First-principles data

Q: What does DFT (r2SCAN) give for Al1 Cu5 P1 in #123?
A: The rigidity modulus is 55.6 GPa, the Young's modulus is 147 GPa, the lateral contraction ratio ν is 0.32, the calculated density is 7.01 g/cm^3, the K is 139 GPa and the universal elastic anisotropy index is 0.86.

Q: What does r²SCAN+U give for Mn7SbO8(AsO4) in Imma?
A: The rigidity modulus is 48.0 GPa, the Young's modulus is 129 GPa, the lateral contraction ratio ν is 0.34, the calculated density is 5.01 g/cm^3, the K is 135 GPa and the universal elastic anisotropy index is 0.31.
As measured, it has a density of 4.95 g/cm³ (manganostibite).

Task: estimate the r²SCAN+rVV10 result for Mg2ZrN2 in P-3m1.
Answer: rigidity modulus 63.0 GPa, Young's modulus 161 GPa, lateral contraction ratio ν 0.28, calculated density 4.10 g/cm^3, K 118 GPa and universal elastic anisotropy index 4.5

Q: What does DFT (r2SCAN) give for MnPd6Sb2 in C2/m?
A: The rigidity modulus is 33.9 GPa, the Young's modulus is 94.1 GPa, the lateral contraction ratio ν is 0.39, the calculated density is 10.6 g/cm^3, the K is 138 GPa and the universal elastic anisotropy index is 1.1.

Q: What does DFT (r2SCAN) give for Cu1 Lu1 O8 W2 in #13?
A: The rigidity modulus is 46.0 GPa, the Young's modulus is 122 GPa, the lateral contraction ratio ν is 0.33, the calculated density is 8.51 g/cm^3, the K is 114 GPa and the universal elastic anisotropy index is 0.98.

Q: What does r²SCAN+U give for Cr2 O17 Ti7 in #2?
A: The rigidity modulus is 113 GPa, the Young's modulus is 289 GPa, the lateral contraction ratio ν is 0.27, the calculated density is 4.38 g/cm^3, the K is 208 GPa and the universal elastic anisotropy index is 0.77.

Q: What does r²SCAN+rVV10 give for Cd7ZnTe8 in F-43m?
A: The rigidity modulus is 14.5 GPa, the Young's modulus is 39.2 GPa, the lateral contraction ratio ν is 0.35, the calculated density is 5.76 g/cm^3, the K is 43.6 GPa and the universal elastic anisotropy index is 0.94.

Q: What does DFT (r2SCAN) give for Cu2 Si2 Y1 in #139?
A: The rigidity modulus is 79.6 GPa, the Young's modulus is 197 GPa, the lateral contraction ratio ν is 0.24, the calculated density is 5.80 g/cm^3, the K is 125 GPa and the universal elastic anisotropy index is 0.17.

Q: What does DFT (r2SCAN) give for Cu2 S3 Si1 in #44?
A: The rigidity modulus is 38.3 GPa, the Young's modulus is 101 GPa, the lateral contraction ratio ν is 0.31, the calculated density is 3.99 g/cm^3, the K is 88.8 GPa and the universal elastic anisotropy index is 0.80.
As measured, Cu2 S3 Si1 (tetragonal) has a density of 3.63 g/cm³ (300 K, low-temperature allotrope).

Q: What does DFT (r2SCAN) give for Co2 Ti1 Zr1 in #225?
A: The rigidity modulus is 69.9 GPa, the Young's modulus is 180 GPa, the lateral contraction ratio ν is 0.29, the calculated density is 7.12 g/cm^3, the K is 142 GPa and the universal elastic anisotropy index is 0.02.

Task: estimate the DFT (r2SCAN) result for Al1 Ta2 V3 in #166.
Answer: rigidity modulus 77.4 GPa, Young's modulus 205 GPa, lateral contraction ratio ν 0.32, calculated density 9.96 g/cm^3, K 192 GPa and universal elastic anisotropy index 0.43

Task: estimate the DFT (r2SCAN) result for La1 Mg2 Zn3 in #191.
Answer: rigidity modulus 40.9 GPa, Young's modulus 99.0 GPa, lateral contraction ratio ν 0.21, calculated density 5.21 g/cm^3, K 57.0 GPa and universal elastic anisotropy index 0.14